Task: estimate the r2SCAN on r2SCAN+rVV10 geometries result for Y in place of Hf paired with a vacancy of O at the 180° domain wall on (100) in polar orthorhombic (Pca21) HfO2 (with the tetragonal pattern kept and the polar layers in register, charge +1, defect at (0, 0, 0) and (0.25, -0.25, -0.25) of the non-polar parent's cell, 3-fold O site, one defect per 51 Å² of wall, wall moving with oxygen staying in its cation tetrahedron) (remark: not checked against measurements; the wall slides freely from some places; the fixed cell favours places midway through a step; depends on the cell's width; uncorrected for its images' field, which can attract the wall).
Answer: overall energy barrier for the domain wall to pass the defect, easier direction 0.741 eV and overall energy barrier for the domain wall to pass the defect, harder direction 0.988 eV

Task: estimate the r2SCAN on r2SCAN+rVV10 geometries result for substitutional aluminum at the Hf site in the 180° polarization domain wall lying on (010) in Pca2_1 Hf0.5Zr0.5O2 (with the tetragonal pattern kept and the polar layers in register, cations ordered in planes that alternate along c, at +1% biaxial strain across the polar axis, charge -1, defect at (0, 0, 0) of the non-polar parent's cell, one defect per 53 Å² of wall, wall moving with oxygen staying in its cation tetrahedron) (remark: not checked against measurements; the wall slides freely from some places; uncorrected for its images' field, which can attract the wall).
Answer: overall energy barrier for the domain wall to pass the defect, easier direction 0.593 eV and overall energy barrier for the domain wall to pass the defect, harder direction 0.595 eV